First-principles data

Within DFT (PBE), ScVSi2 (space group Pmn21) (+2% biaxial strain in the (001) plane) is found to have a longest Si–neighbour distance in the first coordination sphere of 3.010 angstrom and an ε⊥ (normal to the (001) plane) of -1.133 %.